First-principles data

[r2SCAN+rVV10] amorphous SiO2 with an areal OH density of 4.1 groups/nm², reaction O-H* + O-POCl2* → (O)2POCl* + HCl (later ligand exchange; following O-H* + POCl3 → O-POCl2* + HCl; the grafted P is bonded to one O of the surface), 1.45 nm² surface cell (remark: one patch of a glass that a learned potential made): ΔE_ZPE of activation = -0.06 eV, ZPE contribution to the reaction energy, taken to the separated products = -0.13 eV
[r2SCAN+rVV10] InAs(110) clean surface, reaction Te(C2H5)2(g) → TeC2H5* + C2H5* (dissociative adsorption; TeC2H5 goes to the In atom and C2H5 to the As atom) at two bonded surface atoms (bare In and bare As), 1.57 nm² surface cell: ZPE correction to the activation barrier, relative to the adsorbed state = -0.06 eV, ZPE correction to the transition state energy, referenced to the separated reactants = -0.05 eV, zero-point correction to E_ads before reaction = 0.01 eV, zero-point correction to ΔE_rxn, from the separated reactants to the product = 0.01 eV
[r2SCAN+rVV10] GaSb (110) surface, otherwise clean, reaction AsH3(g) + Cl* → AsH2* + HCl(g) (exchange with a surface group; the molecule's H atom bonds to the surface group's Cl atom, and the rest of the molecule stays on the surface) at a surface Ga atom, H adsorbed on a neighbouring Sb atom, 1.58 nm² slab cell: ZPE correction to the activation barrier, relative to the adsorbed state = -0.05 eV, ZPE correction to the transition state energy, referenced to the separated reactants = 0.01 eV, zero-point correction to E_ads before reaction = 0.06 eV, zero-point vibrational contribution to the energy of reaction, from isolated reactants to isolated products = -0.02 eV
[r2SCAN+rVV10] otherwise clean InP(111)A (2×2), reaction H2(g) + Cl* → H* + HCl(g) (exchange with a surface group; the molecule's H atom bonds to the surface group's Cl atom, and the rest of the molecule stays on the surface) at a surface In atom, H adsorbed on a neighbouring P atom, 1.80 nm² slab cell (remark: the saddle covers only part of the step): zero-point correction to the activation barrier, from the start of the path = -0.01 eV, ZPE correction to the transition state energy, referenced to the separated reactants = 0.05 eV
[r2SCAN+rVV10] otherwise H-saturated Ge(110), reaction GeH3SiH3(g) → GeH3* + SiH3* (dissociative adsorption) at two bonded surface atoms (bare Ge and bare Ge), 1.36 nm² surface cell: ZPE correction to the activation barrier, relative to the adsorbed state = -0.05 eV, ZPE correction to the transition state energy, referenced to the separated reactants = -0.04 eV, zero-point correction to E_ads before reaction = 0.01 eV
[r2SCAN+rVV10] β-Si3N4(0001) surface with 6.0 NH2/nm² and 6.0 NH/nm², reaction N-H* + N-Ta(NMe2)4* → (N)2Ta(NMe2)3* + HNMe2 (later ligand exchange; following N-H* + Ta(NMe2)5 → N-Ta(NMe2)4* + HNMe2; the grafted Ta is bonded to one NH of the surface), 1.50 nm² supercell: ZPE correction to E_a = -0.11 eV
[r2SCAN+rVV10] GaN(0001) with 0.75 ML Cl (relative to top-layer Ga), etch step *GaCl2 + HCl(g) → *GaCl2-Cl + H (on 1 N), where Cl is shared with Ga and Ga (HCl splitting its H-Cl bond), 1.05 nm² surface cell (remark: the polar slab has an unscreened field; the saddle covers only a later part of the step): ZPE correction to the activation energy from the adsorbed state = -0.05 eV, ZPE correction to the transition-state energy (vs. separated reactants) = -0.01 eV
[r2SCAN+rVV10] bare (110) face of GaAs with +1.5% strain parallel to the surface, reaction AsH3(g) → AsH2* + H* (dissociative adsorption; AsH2 goes to the Ga atom and H to the As atom) at two bonded surface atoms (bare Ga and bare As), 1.39 nm² surface cell: ZPE correction to the activation barrier, relative to the adsorbed state = -0.10 eV, ZPE correction to the transition state energy, referenced to the separated reactants = -0.04 eV, zero-point correction to E_ads before reaction = 0.06 eV, zero-point correction to ΔE_rxn, from the separated reactants to the product = 0.03 eV
[r2SCAN+rVV10] otherwise clean Si(001)-2×1 with a top layer of Ge, reaction SnH2* → SnH* + H* (decomposition of an adsorbed fragment; the group's H moves to a surface Ge atom that is two bonds from its site) bridging the two atoms of one dimer (Ge and Ge), 2.36 nm² supercell: ZPE correction to E_a = -0.06 eV, zero-point correction to the reaction energy = 0.01 eV
[r2SCAN+rVV10] InN(10-10) clean surface, reaction GeH4(g) → GeH3* + H* (dissociative adsorption; GeH3 goes to the In atom and H to the N atom) at two bonded surface atoms (bare In and bare N), 1.61 nm² surface cell (remark: the saddle may be that of another motion): ΔE_ZPE of the barrier from an intermediate = -0.02 eV, ZPE correction to the transition state energy, referenced to the separated reactants = -0.05 eV
[r2SCAN+rVV10] Si(110) surface with each topmost Si atom bonded to one H atom, etch step (*Si)Si(OH)3 + HF(g) → *SiH + SiF(OH)3(g) (HF breaking the last Si-Si back bond; once the site has reacted with 2 H2O), 1.25 nm² surface cell: zero-point energy correction to the barrier relative to the adsorbed reactant = -0.08 eV, zero-point energy correction to the TS energy with respect to the isolated reactants = 0.01 eV, ΔZPE for reactant adsorption = 0.09 eV
[r2SCAN+rVV10] HfF4 in the amorphous phase, ligand transfer F* + TiCl4 → Cl* + TiFCl3, which hands Cl to a top Hf atom (originally bonded to 6 F), 1.39 nm² surface cell (remark: one site of one small amorphous model): ZPE correction to the activation energy from the adsorbed state = 0.00 eV, ZPE correction to the transition-state energy (vs. separated reactants) = 0.03 eV, ΔZPE of adsorption before reaction = 0.04 eV, difference in zero-point vibrational energy between the separated products and the separated reactants = 0.00 eV